We ran r2SCAN+rVV10 on monoclinic MnFe2Te3 (P21/m, monoclinic) and found that its calculated electronic band gap Eg with SOC included is 0.00 eV. We ran r2SCAN+rVV10 on orthorhombic Cr2Te2BrCl (Pmm2, orthorhombic) and found that its calculated electronic band gap Eg with SOC included is 0.00 eV.